Simulation summary

RPBE gives an O vacancy near the interface of HfO2/SiO2 on Si0.75Ge0.25(001) strained to Si (2.6 Å into the amorphous SiO2 from interface 1, the upper (001) face of Si0.75Ge0.25 against SiO2, total charge 0, reaction: among the atoms of Si-Si + H2O, a step that breaks Si-H and O-H and forms Si-H and O-H) (remark: one path at one site in one model; not checked against measurements) a reaction energy (final less initial state) of -0.02 eV. RPBE gives a dangling bond of C3≡Si• type near the SiO$_{2}$ interface with both polar faces of 4H-SiC (model 3) (0.6 Å into the 4H-SiC from interface 1, the Si face, (0001), of 4H-SiC against SiO2, total charge 0, reaction: Si• + H2O → Si-OH + H) (remark: one path at one site in one model; the released atom ends up bonded, not free; not checked against measurements) a reaction energy (final less initial state) of -1.93 eV. r²SCAN+rVV10 predicts that oxygen vacancy near the interface of germanium (001) with GeO$_{2}$ (5.1 Å into the amorphous GeO2 from interface 2, total charge 0, reaction: Ge-Ge + H2O → Ge-OH + H-Ge) (remark: one path at one site in one model; may include a change elsewhere in the stack; not checked against measurements) has a reaction energy (final less initial state) of -0.58 eV. r²SCAN+rVV10 gives a near-interface Ga dangling bond with three N back-bonds at SiO$_{2}$ on both polar faces of GaN (0.7 Å into the GaN from interface 1, the Ga face, (0001), of GaN against SiO2, total charge 0, reaction: Ga• + H2S → Ga-SH + H) (remark: one path at one site in one model; the released atom ends up bonded, not free; not checked against measurements) a reaction energy (final less initial state) of 0.66 eV. RPBE predicts that a Si DB backed by three O atoms near the Si$_{0.5}$Ge$_{0.5}$(001)/SiO$_{2}$ interface, Si$_{0.5}$Ge$_{0.5}$ strained to Si (3.6 Å into the amorphous SiO2 from interface 2, total charge 0, reaction: Si• + H2S → Si-SH + H) (remark: one path at one site in one model; an end point may not be fully relaxed; not checked against measurements) has a reaction energy (final less initial state) of 0.31 eV. RPBE gives oxygen vacancy near the interface of silicon (001) with Si$_{4}$O$_{5}$N$_{2}$ (4.7 Å into the amorphous Si4O5N2 from interface 1, total charge 0, reaction: among the atoms of Si-Si + HF, a step that breaks F-H and forms Si-H and Si-F) (remark: one path at one site in one model; the start is hardly a minimum; may include a change elsewhere in the stack; the reactants have a lower arrangement; the products have a lower arrangement; not checked against measurements) a reaction energy (final less initial state) of -3.53 eV. r²SCAN gives a regular O atom near the interface of amorphous SiO2 on β-Ga2O3(-201) (1.4 Å into the amorphous SiO2 from interface 1, total charge +1, reaction: among the atoms of O-H, a step that breaks Ga-O and O-H and forms O-H) (remark: one path at one site in one model; the products have a lower arrangement; not checked against measurements) a reaction energy (final less initial state) of 0.56 eV. HSE predicts that an As dangling bond (backed by two Ga and one As) near the interface of Al2O3 on As-terminated GaAs(001) (1.6 Å into the GaAs from interface 2, the lower As-terminated (001) face of GaAs against Al2O3, total charge 0, reaction: As• + NH3 → As-NH2 + H) (remark: one path at one site in one model; the released atom ends up bonded, not free; an end point may not be fully relaxed; the path dips below its start; the reactants have a lower arrangement; not checked against measurements) has a reaction energy (final less initial state) of -0.58 eV.